Calculated properties

- carbon (C) in Fd-3m, S_C, charge +1, spin 1/2, about C3v symmetry, nucleus: C with 3 C at 1.52 to 1.53 Å and 1 S at 1.82 Å, 1.82 Å from the atom with the most spin: DFT-HSE06 isotropic ¹³C hyperfine coupling constant 187 MHz, b(¹³C) (where A∥ = a + 2b) 16.6 MHz, spin-up minus spin-down electron count in the atom's Voronoi cell 0.145 electrons, net s-electron spin within the atom's projector augmented-wave sphere 0.026 electrons, net p-electron spin within the atom's projector augmented-wave sphere 0.091 electrons